DFT results

According to GGA-PBEsol, CdSiN2 (R3m) (biaxial ε_∥ = -0.5%, (0001) plane) (remark: without LO-TO splitting) has a highest optical phonon frequency at Γ of 1068 cm^-1. According to GGA-PBEsol, CaLiAgS2 (I-4m2) (remark: without LO-TO splitting) has a highest optical phonon frequency at Γ of 388 cm^-1. At the PET-OMat-S+D3(BJ) (machine-learned potential) level, Hf2ZrS6 (C2/m) (-4.5% biaxial strain in the (001) plane, other dimensions held) (remark: without LO-TO splitting) shows a highest optical phonon frequency at Γ of 358 cm^-1. At the GGA-PBEsol level, ordered BaZr0.5Ti0.5O3 (Fm-3m) ([110] axis strained uniaxially by +1.5%) (remark: without LO-TO splitting) shows a highest optical phonon frequency at Γ of 770 cm^-1.